Calculated properties

LaNi2Al5 [Immm] by DFT-PBE => modulus of elasticity in shear 60 GPa, Young's modulus 149 GPa
MnO2 [Pbcn] by r2SCAN+U => modulus of elasticity in shear 145 GPa, Young's modulus 359 GPa
MoB [P-6m2] by DFT-PBE => modulus of elasticity in shear 54 GPa, Young's modulus 152 GPa; vs lab value: MoB (α, I41/amd): Young's modulus 345 GPa (298 K)
GdRhBiH2 [P6_3/mmc] by DFT-r2SCAN => modulus of elasticity in shear 35 GPa, Young's modulus 93 GPa
V3Fe3B2C [P-62m] by DFT-PBE => modulus of elasticity in shear 181 GPa, Young's modulus 447 GPa
K2GeTeO6 [P-31c] by r2SCAN+rVV10 => modulus of elasticity in shear 46 GPa, Young's modulus 118 GPa
Li2Ti3Br8 [P3m1] by DFT-r2SCAN => modulus of elasticity in shear 15.5 GPa, Young's modulus 39 GPa
GdCo3Si2 [P6/mmm] by DFT-r2SCAN => modulus of elasticity in shear 114 GPa, Young's modulus 282 GPa
TbGa2 [P6/mmm] by DFT-r2SCAN => modulus of elasticity in shear 64.1 GPa, Young's modulus 153 GPa
NiBe2B [Pnma] by DFT-PBE => modulus of elasticity in shear 100 GPa, Young's modulus 253 GPa
L12 ScGa3 [Pm-3m] by DFT-PBE => modulus of elasticity in shear 33 GPa, Young's modulus 85 GPa
TlBiS2 [R-3m] by r2SCAN+rVV10 => modulus of elasticity in shear 25 GPa, Young's modulus 64 GPa
FeNiB2 [Pmc2_1] by DFT-PBE => modulus of elasticity in shear 144 GPa, Young's modulus 372 GPa
TiBe2 [P6/mmm] by DFT-r2SCAN => modulus of elasticity in shear 121 GPa, Young's modulus 278 GPa
HfTi2N3Cl3 [Aea2], spin polarization neglected by r2SCAN+rVV10 => modulus of elasticity in shear 22.5 GPa, Young's modulus 57.6 GPa
Ca2NiSi2 [C2/m] by DFT-r2SCAN => modulus of elasticity in shear 23 GPa, Young's modulus 60 GPa